Computed values

Task: estimate the r2SCAN+rVV10 result for MgCaNa$_2$Sb$_2$ in Pmc2$_1$, No. 26.
Answer: field gradient Vzz (Ca) 0.96 ×10²¹ V/m², field gradient's asymmetry (Ca) 0.31, quadrupole coupling size (Ca) 0.948 MHz, highest NQR line (Ca) 0.201 MHz, field gradient Vzz (Mg) 0.83 ×10²¹ V/m² and field gradient's asymmetry (Mg) 0.97

Task: estimate the DFT-r2SCAN result for SnZn$_2$Rh$_4$Hf in P4/mmm, No. 123.
Answer: field gradient Vzz (Sn) -2.22 ×10²¹ V/m² and field gradient's asymmetry (Sn) 0.00

Task: estimate the r2SCAN+rVV10 result for CdAgK$_2$Br$_5$ in Cmc2$_1$, No. 36.
Answer: field gradient Vzz (Ag) 4.32 ×10²¹ V/m², field gradient's asymmetry (Ag) 0.65, field gradient Vzz (Cd) -2.13 ×10²¹ V/m² and field gradient's asymmetry (Cd) 0.87

Task: estimate the DFT-r2SCAN result for YPd2Zn9 in I41/amd.
Answer: field gradient Vzz (Y) -0.23 ×10²¹ V/m², field gradient's asymmetry (Y) 0.00, field gradient Vzz (Pd) -3.22 ×10²¹ V/m², field gradient's asymmetry (Pd) 0.71, quadrupole coupling size (Pd) 51.3 MHz and highest NQR line (Pd) 14.3 MHz

Task: estimate the DFT-r2SCAN result for Gd$_3$NSe$_3$ in Pnma, No. 62.
Answer: field gradient Vzz (N) -1.09 ×10²¹ V/m², field gradient's asymmetry (N) 0.27, quadrupole coupling size (N) 0.539 MHz and highest NQR line (N) 0.441 MHz

Task: estimate the DFT-r2SCAN result for delafossite copper(I) gallium oxide in R$\bar{3}$m, No. 166.
Answer: field gradient Vzz (Cu) -7.85 ×10²¹ V/m², field gradient's asymmetry (Cu) 0.00, quadrupole coupling size (Cu) 41.7 MHz, highest NQR line (Cu) 20.9 MHz, field gradient Vzz (Ga) 2.92 ×10²¹ V/m² and field gradient's asymmetry (Ga) 0.00

Task: estimate the r2SCAN+U result for KMn$_2$O$_9$HP$_2$ in P2$_1$/m, No. 11.
Answer: field gradient Vzz (K) 1.78 ×10²¹ V/m², field gradient's asymmetry (K) 0.12, quadrupole coupling size (K) 2.60 MHz, highest NQR line (K) 1.30 MHz, field gradient Vzz (H) 3.80 ×10²¹ V/m² and field gradient's asymmetry (H) 0.06

Q: What does r2SCAN+rVV10 give for PaHSeI in R3m?
A: The field gradient Vzz (I) is 5.57 ×10²¹ V/m², the field gradient's asymmetry (I) is 0.00, the quadrupole coupling size (I) is 92.6 MHz and the highest NQR line (I) is 27.8 MHz.

Q: What does DFT-r2SCAN give for Be2(BO3)Br in R-3c?
A: The field gradient Vzz (Br) is 28.5 ×10²¹ V/m², the field gradient's asymmetry (Br) is 0.00, the quadrupole coupling size (Br) is 213 MHz and the highest NQR line (Br) is 107 MHz.

Q: What does DFT-r2SCAN give for RhGa5 in I4/mcm?
A: The field gradient Vzz (Rh) is -0.97 ×10²¹ V/m² and the field gradient's asymmetry (Rh) is 0.00.

Task: estimate the r2SCAN+rVV10 result for C16H12NiO12 in P-1.
Answer: field gradient Vzz (Ni) -1.12 ×10²¹ V/m², field gradient's asymmetry (Ni) 0.92, quadrupole coupling size (Ni) 4.37 MHz and highest NQR line (Ni) 2.48 MHz

Task: estimate the r2SCAN+rVV10 result for Pb4GeS5 in I4.
Answer: field gradient Vzz (Pb) 1.59 ×10²¹ V/m², field gradient's asymmetry (Pb) 0.43, field gradient Vzz (Ge) -11.2 ×10²¹ V/m², field gradient's asymmetry (Ge) 0.00, quadrupole coupling size (Ge) 53.3 MHz and highest NQR line (Ge) 8.88 MHz